Computed values

Compound & Case & Functional & Remark & Result \\
\hline
In-Ga-Zn oxide (amorphous, 2:1:1 metal atomic ratio) & O atom (neighbours Ga at 1.84 Å (which has 4 O), Zn at 1.94 Å (3 O), In at 2.10 Å (6 O); 2.87 Å from the defect) at interstitial H (charge -1; as H on metal; nearest metals Zn at 1.6 Å, Zn at 1.7 Å, In at 2.6 Å, Ga at 2.9 Å and Zn at 3.2 Å) & HSE06 ΔSCF on r2SCAN geometries & not checked against measurements; a learned potential made the glass; usually not the lowest form at this charge; includes a lasting rearrangement of the glass; without the cell's charged background, about 0.2 eV higher per unit of positive charge & O 1s chemical shift in binding energy, referenced to the average of all O sites in the defect-free film -0.17 eV \\
In-Ga-Zn oxide (amorphous, 1:1:2 metal atomic ratio) & O atom (neighbours Zn at 1.95 Å (which has 4 O), Ga at 1.98 Å (5 O), Zn at 2.08 Å (4 O), In at 2.48 Å (6 O)), sample 6, generated by quenching, no defect introduced & HSE06 ΔSCF on r2SCAN geometries & not checked against measurements; a learned potential made the glass & O 1s chemical shift in binding energy, referenced to the average of all O sites in the defect-free film -0.37 eV \\
In-Ga-Zn oxide (amorphous, 1:4:1 metal atomic ratio) & O atom (neighbours Ga at 1.83 Å (which has 4 O), Ga at 1.87 Å (5 O), Ga at 2.01 Å (6 O)), sample 2, generated by quenching, no defect introduced & r2SCAN ΔSCF & not checked against measurements; a learned potential made the glass & O 1s chemical shift in binding energy, referenced to the average of all O sites in the defect-free film -0.18 eV \\
HfSiO4 on Si(001) & O atom (bonded to 2 Si at 1.64 Å with an angle of 144°; 4.1 Å from the defect's centre; 0.1 Å into the Si from the interface) at a Si dangling bond (backed by three Si) (charge 0; spin moment 1 μB; 0.6 Å into the Si from the interface) in a stack & r2SCAN ΔSCF on HSE06 geometries & atoms' shifts narrowly missed their lab check; one small model of the interface; the mean of any spin-split line; includes this model's interface dipole & O 1s CLS vs. mean BE inside defect-free a-HfSiO$_4$ -0.35 eV \\
amorphous In-Zn oxide (In:Zn = 1:3) & O atom (neighbours Zn at 1.85 Å (which has 4 O), Zn at 1.86 Å (4 O), In at 2.02 Å (6 O); 3.45 Å from the defect) at an O vacancy (charge +2; the missing O was bonded to 4 Zn; nearest metals Zn at 2.4 Å, Zn at 2.5 Å, Zn at 2.6 Å, Zn at 2.6 Å and Zn at 3.3 Å) & r2SCAN ΔSCF & not checked against measurements; a learned potential made the glass; includes a lasting rearrangement of the glass; without the cell's charged background, about 0.2 eV higher per unit of positive charge & O 1s chemical shift in binding energy, referenced to the average of all O sites in the defect-free film -0.57 eV \\
amorphous InGaZnO4 (cooled at 3 K/ps) & O atom (neighbours Ga at 1.88 Å (which has 4 O), Ga at 2.00 Å (5 O), In at 2.18 Å (5 O), In at 2.28 Å (5 O); 2.24 Å from the defect) at an O vacancy (charge 0; the missing O was bonded to 3 In; nearest metals In at 1.7 Å, In at 2.1 Å, In at 2.4 Å, Ga at 2.9 Å and Ga at 3.5 Å) & HSE06 ΔSCF on r2SCAN geometries & not checked against measurements; a learned potential made the glass & O 1s chemical shift in binding energy, referenced to the average of all O sites in the defect-free film 0.60 eV \\
TiN(111) with a mixed O/OH termination (O:OH = 2:1) filling all sites of the next N layer & O atom (in O2; bonded to O, and to Ti of the surface; one of 2 alike) of reacted O3 (split into O (on Ti) and O2 (on Ti)), at a coverage of 1.08/nm² & PBEsol ΔSCF on r2SCAN+rVV10 geometries & not checked against measurements; an idealized termination; other products may be lower & O 1s binding energy plus the adsorbate-free surface's work function, minus the same level's binding energy for O bonded to O in gas-phase O$_3$ -6.69 eV \\
In-Ga-Zn oxide (amorphous, 1:3:6 metal atomic ratio) & O atom (neighbours Zn at 1.82 Å (which has 4 O), Ga at 1.82 Å (4 O), Zn at 1.94 Å (4 O); 3.88 Å from the defect) at an O vacancy holding one H (charge -1; as H on metal; the missing O was bonded to 1 In, 2 Ga and 1 Zn; nearest metals Ga at 1.7 Å, Ga at 1.7 Å, Zn at 1.9 Å, In at 2.6 Å and Ga at 3.2 Å) & r2SCAN ΔSCF & not checked against measurements; a learned potential made the glass; metals trap two of the electrons, and in HSE06 such forms are almost never as stable as charge +1; without the cell's charged background, about 0.2 eV higher per unit of positive charge & O 1s chemical shift in binding energy, referenced to the average of all O sites in the defect-free film -0.37 eV \\